DFT results

- α-cristobalite SiO2(101) with 4.9 single silanols per nm², Mo atom (in C4H13MoN2; bonded to H and 2 N, and to O of the surface) of the adsorbed product of the step O-Mo(NMe2)3* → O-MoH(NMe2)2* + MeN=CH2 (earlier: Mo(NMe2)4 binds at O-H and loses NMe2 as HNMe2), coverage 0.61 per nm²: r2SCAN+rVV10 (remark: not fully relaxed in its magnetic state; the product may have lower forms) Mo-H bond distance 1.72 Å, shortest Mo–N bond 1.89 Å, max. Mo-N bond distance 1.90 Å, interatomic distance of the Mo-O bond (adsorbate to substrate) 1.90 Å, height above the topmost non-hydrogen atom of the adsorbate-free surface 1.3 Å
- amorphous oxide with a metal composition of In:Ga:Zn = 2:1:1, O atom (bonded to 2 In, 1 Ga and 1 Zn at 1.88 to 2.29 Å), no defects, quench #2: r2SCAN with semicore states (remark: such values missed their lab check; a learned potential made the glass) NQCC C_Q for ¹⁷O 2.86 MHz
- amorphous InGaZnO4 quenched at 3 K/ps, O atom (bonded to 1 Ga and 2 Zn at 1.80 to 1.91 Å), no defects, quench #2: HSE06 on r2SCAN geometries (remark: such values missed their lab check; a learned potential made the glass) NQCC C_Q for ¹⁷O 5.90 MHz
- non-crystalline SiO2 with 1 mol of OH per 6 mol of Si (simulation cell Si36O75H6), reaction Si-OH + HF → Si-F + H2O of one molecule with one Si-OH bond, at a 1.61 Å scissile bond chosen as representative, where the attacked silicon has 4 O ligands and the leaving oxygen binds 1 H and 1 Si at 124° to the bond: transition-state theory on r2SCAN+rVV10 (remark: not checked against measurements; the glass is a bond-switching model; the highest of 2 saddles; no tunnelling or back reaction) log10 of the pre-exponential factor in s⁻¹ at 900 °C, including the zero-point contribution 12.4